DFT results

We ran vdW-DF-cx on Ba₂TiCuN in P4/mmm and found that its DOS near EF (about ±0.2 eV) is 0.834 states/eV per atom.
When VMo₃ in Fm3̄m is calculated with r²SCAN, the DOS near EF (about ±0.2 eV) is 0.512 states/eV per atom, the average band velocity magnitude at EF is 6.643 10⁵ m/s, the direction-averaged Drude plasma frequency is 7.526 eV and the ρ × λ (directional average) is 7.331 10⁻¹⁶ Ω m².
We ran HSE06 on TaHfSi in Fmmm and found that its DOS near EF (about ±0.2 eV) is 0.450 states/eV per atom.
We ran optB88-vdW on fluorite-type PtSn₂ in Fm3̄m ((110) plane strained biaxially by -2.4%) and found that its DOS near EF (about ±0.2 eV) is 0.384 states/eV per atom, its average band velocity magnitude at EF is 8.460 10⁵ m/s, its energy difference ΔE with respect to the unstrained lattice is 10.01 meV per atom and its mean in-plane stress (negative in compression) is -2.596 GPa.
When Ta₂VSi₂Ge in Cmmm is calculated with r2SCAN+D3(BJ), the DOS near EF (about ±0.2 eV) is 0.484 states/eV per atom.
We ran vdW-DF3-opt1 on TaVSi₂Sb₂ in P4mm and found that its DOS near EF (about ±0.2 eV) is 0.255 states/eV per atom.
We ran HSE06 on Al3InSe4 in Pm-3m (+1.6% uniaxial strain along [110]) (remark: doubtful) and found that its DOS near EF (about ±0.2 eV) is 0.349 states/eV per atom.
When ZrAuCl6 in P-1 is calculated with LDA, the DOS near EF (about ±0.2 eV) is 0.564 states/eV per atom.
When NbAgCo₃Ni in R3m ((0001) plane strained biaxially by +1.5%) is calculated with HSE06 (remark: doubtful: the cells may be in different spin or electronic states, so their differences needn't come from the stated change), the DOS near EF (about ±0.2 eV) is 0.238 states/eV per atom, the spin polarization near EF is 19.43 %, the largest local magnetic moment (spin contribution) is 2.050 Bohr magnetons, the energy difference ΔE with respect to the unstrained lattice is -29.09 meV per atom and the mean in-plane stress (negative in compression) is -1.655 GPa.
We ran AM05 on yttrium hypocarbide (Y₂C) in P6₃/mmc and found that its DOS near EF (about ±0.2 eV) is 1.016 states/eV per atom.
When NiTi in P2₁/m is calculated with TASK, the DOS near EF (about ±0.2 eV) is 0.433 states/eV per atom and the average band velocity magnitude at EF is 3.044 10⁵ m/s.
When Hf₂MoRu in P4/mmm is calculated with OFR2, the DOS near EF (about ±0.2 eV) is 0.827 states/eV per atom and the average band velocity magnitude at EF is 4.989 10⁵ m/s.